Simulation summary

Calculations on tetragonal Pd₅Mn₂Sb in I4/mmm with PBEsol+SOC (remark: not the ground state) yield a magnetization M of 1.06 μB/atom.